Computed values

crystal  system  theory  remark  result
junction of face-centered cubic copper (111) with PdSi(010) in the MnP structure  layers listed bottom to top, 24:4 commensurate supercell, up to 1.4% strain, close-packed directions misaligned by 5° between successive crystals  DFT-r2SCAN  an idealized interface  net Bader charge per area of the lower Cu 0.0 e/nm²; net Bader charge per area of the upper PdSi 0.0 e/nm²
fcc Cu(111) / 1 atomic plane of hcp Ru(0001) / fcc Cu(111) junction  layers named in order from the bottom, domain matching 13:12:13 in surface cells, strain within 1.8%, close-packed rows offset in azimuth by 16° then 16° relative to the preceding layer, two leads crystallographically aligned  DFT-r2SCAN  an idealized interface; a layer is distorted or partly rebuilt; a lower structure may exist  net Bader charge per area of the lower Cu 0.7 e/nm²; net Bader charge per area of the Ru -1.4 e/nm²; net Bader charge per area of the upper Cu 0.7 e/nm²
face-centred cubic Cu(111) contact with a 4-atomic-layer rocksalt-structure HfN(001) interlayer  bottom to top, 15:8:15 surface-cell matching, strain up to 1.8%, close-packed rows parallel, leads aligned  DFT-r2SCAN  an idealized interface  net Bader charge per area of the lower Cu -3.0 e/nm²; net Bader charge per area of the HfN 6.0 e/nm²; net Bader charge per area of the upper Cu -3.0 e/nm²
junction with 4 monolayers of bcc Ta(110) between two fcc Cu(111) electrodes  bottom/middle/top, surface cell ratio 14:10:14, ε_max = 2.1%, in-plane rotation of close-packed rows between adjacent crystals 9° (lower interface), 9° (upper interface), twin-related leads  DFT-r2SCAN  an idealized interface  net Bader charge per area of the lower Cu -3.9 e/nm²; net Bader charge per area of the Ta 7.8 e/nm²; net Bader charge per area of the upper Cu -3.9 e/nm²
fcc Cu(001) / Si-terminated C11b MoSi2(001) junction  layers listed bottom to top, 8:5 commensurate supercell, up to 0.1% strain, close-packed directions misaligned by 18° between successive crystals  DFT-r2SCAN  an idealized interface  net Bader charge per area of the lower Cu -1.3 e/nm²; net Bader charge per area of the upper MoSi2 1.3 e/nm²
junction of face-centered cubic copper (111) with RuSi(110) in the CsCl structure  layers listed bottom to top, 20:9 commensurate supercell, up to 1.1% strain, close-packed directions misaligned by 14° between successive crystals  DFT-r2SCAN  an idealized interface  net Bader charge per area of the lower Cu -0.2 e/nm²; net Bader charge per area of the upper RuSi 0.2 e/nm²
junction with 4 monolayers of bcc W(110) between two fcc Cu(111) electrodes  bottom/middle/top, surface cell ratio 9:7:9, ε_max = 1.7%, in-plane rotation of close-packed rows between adjacent crystals 7° (lower interface), 7° (upper interface), twin-related leads  DFT-r2SCAN  an idealized interface  net Bader charge per area of the lower Cu -2.2 e/nm²; net Bader charge per area of the W 4.3 e/nm²; net Bader charge per area of the upper Cu -2.2 e/nm²